Calculated properties

At the DFT-PBEsol level, CsRbCa$_2$As$_2$ in P4mm shows a mean electron mass of 0.22 electron masses.
At the r2SCAN+rVV10 level, PdSnSe$_3$ in C2/m shows a mean electron mass of 0.31 electron masses.
At the MVS level, CaTlSbBr$_3$Cl$_3$ in P1 (remark: doubtful) shows a mean electron mass of 1.18 electron masses.
At the DFT (LDA) level, Zn$_2$WMoN$_4$ in P$\bar{6}$m2 (remark: doubtful: the gap is so narrow that the bands may be inverted) shows a mean electron mass of 0.48 electron masses.
At the r2SCAN+D4 level, MgSeO4 in I-4 shows a mean electron mass of 0.65 electron masses.
According to DFT-r2SCAN, Y$_5$LiS$_8$ in I$\bar{4}$ has a mean electron mass of 0.68 electron masses.
According to DFT-HSE06, Tl$_2$Cu$_6$Se$_3$S in Cm has a mean electron mass of 0.33 electron masses.
At the mBJ level, MgAu$_2$SiTe$_4$ in I$\bar{4}$2m shows a mean electron mass of 0.08 electron masses.
At the DFT-PBEsol level, Li$_2$SOH$_2$ in Pmn2$_1$ shows a mean electron mass of 0.61 electron masses.
At the DFT-PBEsol level, MgGeO3 in R32 shows a mean electron mass of 0.30 electron masses.
At the DFT-r2SCAN level, Na2YCuI5Br in P1 (remark: doubtful) shows a mean electron mass of 1.47 electron masses.
At the HISS+SOC level, Na2HgSiS2Se2 in Fmm2 shows a mean electron mass of 0.23 electron masses.
According to TASK, CsKLi2S2 in P4mm (remark: doubtful) has a mean electron mass of 0.68 electron masses.
According to DFT-r2SCAN, Cd$_2$Mg$_3$S$_2$Te$_3$ in R3m has a mean electron mass of 0.25 electron masses.
According to r2SCAN+D3(BJ), Li2ZnSnS4 in I-42m has a mean electron mass of 0.29 electron masses.
At the DFT-r2SCAN level, SrCa$_5$Se$_6$ in C2/m (remark: doubtful) shows a mean electron mass of 0.40 electron masses.